DFT results

Formula & Space group & Functional & Colour CIELAB (L*) & Colour CIELAB (a*) & Colour CIELAB (b*) & Colour CIELAB (C*) \\
\hline
Cu2HgSnTeSe3 & Cm & r2SCAN+rVV10 & 62 & -1 & 2 & 2 \\
Gd$_2$FeCoSi$_2$ & P$\bar{4}$m2 & DFT (r2SCAN) & 70 & 6 & 5 & 8 \\